Calculated properties

formula & system & method & remark & mean Co-Ta bond length between added atoms and substrate [angstrom] & mean Si-Ta bond length between added atoms and substrate [angstrom] \\
\hline
Si-terminated fluorite CoSi2(111) under a thin melt-quenched Ta layer & capping layer with 26 atoms per nm², sample mean (N = 2), cut leaving 0.77 Å from the top plane to the (Co) plane just below, surface cell A = 147 Å² & r2SCAN meta-GGA & a learned potential made the layer & 2.89 & 2.72 \\